Simulation summary

Crystal & Symmetry & System & Functional & Remark & Result \\
\hline
Ru$_2$VZn & P4/mmm, No. 123 & - & DFT (PBEsol) & - & min. optical phonon freq. at Γ (imag. as negative) 35.48 cm-1; phonon-limited basal-plane resistivity at 300 K 23.93 uOhm cm; c-axis electron-phonon resistivity at 300 K 81.07 uOhm cm; total EPC strength λ 0.812; conduction-electron mean free path at 300 K 3.846 nm \\
Al$_2$MgO$_6$Sn & R3, No. 146 & +0.5% isotropic strain within the (0001) plane & DFT (PBEsol) & - & min. optical phonon freq. at Γ (imag. as negative) 213.9 cm-1; direction-averaged optical dielectric constant 3.736; static refractive index n(0) averaged over directions 1.933; Δn (n$_e$ − n$_o$) -0.048 \\
BaClLuO$_6$ & P312, No. 149 & - & WC & - & min. optical phonon freq. at Γ (imag. as negative) -63.99 cm-1 \\
CaMnO$_6$Si$_2$ & R-3, No. 148 & -3% [11-20] uniaxial strain, lateral dimensions fixed & hybrid DFT (HSE06) & - & min. optical phonon freq. at Γ (imag. as negative) 127.9 cm-1 \\
YGaCO & R-3m & - & DFT (PBEsol) & - & min. optical phonon freq. at Γ (imag. as negative) 88.10 cm-1; direction-averaged optical dielectric constant 8.351; static refractive index n(0) averaged over directions 2.890 \\
Al$_2$Ga$_2$In$_3$P$_7$ & I-4m2, No. 119 & - & DFT (r2SCAN) & - & min. optical phonon freq. at Γ (imag. as negative) 51.13 cm-1 \\
HfS$_2$Se$_2$Zr & Cm, No. 8 & under uniaxial strain of +2% in the [010] direction & HSE06+D3 & - & min. optical phonon freq. at Γ (imag. as negative) 61.59 cm-1 \\
FePt & P4/nmm, No. 129 & - & SevenNet-0 (machine-learned potential) & doubtful: it relaxed to a cell whose proportions differ from the given one's by over 8% & min. optical phonon freq. at Γ (imag. as negative) 45.28 cm-1 \\
Cd$_3$Hg$_2$S$_4$Te & Imm2, No. 44 & +3% isotropic strain within the (100) plane & N12 & - & min. optical phonon freq. at Γ (imag. as negative) 13.12 cm-1 \\
alpha-Ti & P6$_3$/mmc, No. 194 & under uniaxial strain of -1% in the [11-20] direction & GFN1-xTB (tight binding) & - & min. optical phonon freq. at Γ (imag. as negative) 150.9 cm-1 \\
AlGaSe$_5$ & I-4, No. 82 & - & DFT (r2SCAN) & - & min. optical phonon freq. at Γ (imag. as negative) 90.78 cm-1; direction-averaged optical dielectric constant 8.645; static refractive index n(0) averaged over directions 2.940; Δn (n$_e$ − n$_o$) -0.647 \\
InS$_3$Sb & Cmc2$_1$, No. 36 & +2.4% [010] uniaxial strain, lateral dimensions fixed & r2SCAN+D3(BJ) & - & min. optical phonon freq. at Γ (imag. as negative) 28.72 cm-1 \\